Simulation summary

We ran PBEsol on HSE06 geometries on Pd at the Ti position (PdTi) in rutile TiO₂ (charge -2, spin 1, about D2h symmetry, nucleus: Ti with 6 O at 1.86 to 2.01 Å, 2.93 Å from the atom with the most spin, mean of 2 alike) and found that its net spin on the atom (in its Voronoi cell) is 0.005 electrons.
When an O atom (bonded to H and C, and to Ga of the surface; donating an H bond to O) of intact adsorbed hexafluoroacetylacetone (enol) on bare β-Ga2O3(010) (coverage 0.73 per nm²) is calculated with HSE06 ΔSCF on r2SCAN+rVV10 geometries (remark: its lab check passed, but had no case like this; the surface is metastable, as it has a lower form; at best metastable, as a reacted form is lower; a bond of the surface opens), the core-level O 1s binding energy (from the vacuum level of the adsorbate-free surface, calibrated to one measured line) is 539.52 eV and the core-level O 1s binding-energy shift (relative to the substrate's own line) is 3.23 eV.
We ran RPBE//rev-vdW-DF2 on the reaction H2* → 2 H* on Al/Cu-terminated η2-CuAl(001) (axes b < c < a) (remark: not checked against measurements) and found that its reaction energy (each species adsorbed separately) is -0.26 eV.
When V_O near the a-HfO₂/1L-WS₂ interface (distance to interface 2 = 5.1 Å, in a-HfO₂, Hf coordination number 3) is calculated with HSE06+D3(BJ) (remark: one site in one model; shallow levels aren't counted; the defect moves or rebonds away from this site; a lower structure may be missing), the stable charge across the gap of monolayer WS2 is 2 e.